First-principles data

[r2SCAN+rVV10] substrate-free ZrO2 film with a thickness of 2 cation layers, cut parallel to the (010) plane of the polar Pca21 crystal, polar axis along c, 2 H2O adsorbed on each surface per 27 Å² cell (remark: this method missed its lab check): specific surface energy (mean of both faces, relative to the crystal and free H2O at 0 K) = -0.09 J/m^2
[r2SCAN+rVV10] freestanding (010)-oriented monoclinic HfO2 (P21/c) thin film with a thickness of 6 cation layers, -1.5% in-plane biaxial strain, unpassivated (remark: not checked against measurements): specific surface energy (mean of both faces, relative to the equally strained crystal) = 1.79 J/m^2, ΔE vs. unstrained bulk m-phase (P21/c) = 488.2 meV per cation, energy of the equally strained parent crystal relative to the unstrained bulk monoclinic (P21/c) phase = 12.9 meV per cation, magnitude of the vacuum potential step across the slab = 0.00 eV
[r2SCAN+rVV10] substrate-free Hf0.5Zr0.5O2 film with a thickness of 8 cation layers, cut parallel to the (011) plane of the polar Pca21 crystal, polar axis c, Hf and Zr in alternate planes, at -1.5% biaxial strain, with 1 × (OH⁻ added on the positive face and H⁺ added on the negative face) per 36 Å² cell (remark: not checked against measurements): specific surface energy (mean of both faces, relative to the equally strained crystal and free H2O at 0 K) = 1.38 J/m^2, energy relative to the bulk monoclinic (P21/c) phase without strain and free H2O at 0 K = 449.2 meV per cation, energy of the equally strained parent crystal relative to the unstrained bulk monoclinic (P21/c) phase = 57.4 meV per cation